Calculated properties

* argutite (GeO2), point defect As_Ge, charge 0, spin 1/2, about D2h symmetry, nucleus: Ge with 6 O at 1.88 to 1.91 Å, 3.45 Å from the atom with the most spin, mean of 4 alike: r2SCAN on HSE06 geometries (remark: this charge is never the stable one) CQ(⁷³Ge) 15.8 MHz, atomic spin population (Voronoi partitioning) 0.006 electrons